First-principles data

Q: What does r2SCAN give for LiSbO2 (C2/c, monoclinic)?
A: The mass per unit volume is 4.17 g/cm3, the ΔE vs. competing phases is 47 meV/atom and the E_coh is 4.15 eV/atom.

Q: What does r2SCAN give for Mg2Ga4Al (I4/mmm, tetragonal)?
A: The mass per unit volume is 4.50 g/cm3, the ΔE vs. competing phases is 19 meV/atom, the E_coh is 2.73 eV/atom and the DOS at the Fermi level is 0.24 per eV per atom.

Task: estimate the r²SCAN+rVV10 result for KWO3 (Pm-3m, cubic).
Answer: mass per unit volume 7.50 g/cm3, ΔE vs. competing phases -23 meV/atom, E_coh 5.96 eV/atom and DOS at the Fermi level 0.19 per eV per atom

Task: estimate the r²SCAN+rVV10 result for ZnIn3AsSe4 (R3m, rhombohedral).
Answer: mass per unit volume 5.07 g/cm3, ΔE vs. competing phases 17 meV/atom and E_coh 3.25 eV/atom

Task: estimate the r2SCAN result for Ni3ZnAl2 (P-3m1).
Answer: mass per unit volume 6.99 g/cm3, ΔE vs. competing phases 5 meV/atom, E_coh 4.30 eV/atom and DOS at the Fermi level 0.47 per eV per atom

Task: estimate the r2SCAN result for Y6WO12 (R-3).
Answer: mass per unit volume 5.89 g/cm3, ΔE vs. competing phases -9 meV/atom and E_coh 7.14 eV/atom
In experiments on Y6WO12 (Fm-3m), the density is 6000 kg/m³, or 6 g/cm³.

Task: estimate the r2SCAN result for Ca2Rh3Sb (R-3m, rhombohedral).
Answer: mass per unit volume 7.42 g/cm3, ΔE vs. competing phases -4 meV/atom and DOS at the Fermi level 0.52 per eV per atom

Task: estimate the optB86b-vdW result for CsNa8Br (P4mm, tetragonal).
Answer: mass per unit volume 1.73 g/cm3, ΔE vs. competing phases 72 meV/atom and DOS at the Fermi level 0.44 per eV per atom

Q: What does r²SCAN+rVV10 give for VIrGe (F-43m, cubic)?
A: The mass per unit volume is 10.85 g/cm3, the ΔE vs. competing phases is -87 meV/atom and the E_coh is 6.07 eV/atom.

Q: What does r2SCAN give for ordered Mg0.25Zn0.75O (P3m1, trigonal)?
A: The mass per unit volume is 5.00 g/cm3, the ΔE vs. competing phases is 27 meV/atom and the E_coh is 4.13 eV/atom.

Q: What does r²SCAN+rVV10 give for ZnGaAl2 (P4/mmm, tetragonal)?
A: The mass per unit volume is 5.00 g/cm3, the ΔE vs. competing phases is 73 meV/atom, the E_coh is 2.98 eV/atom and the DOS at the Fermi level is 0.32 per eV per atom.

Q: What does r2SCAN give for TaCuSi (I4/mmm)?
A: The mass per unit volume is 10.94 g/cm3, the ΔE vs. competing phases is 16 meV/atom, the E_coh is 5.93 eV/atom and the DOS at the Fermi level is 0.22 per eV per atom.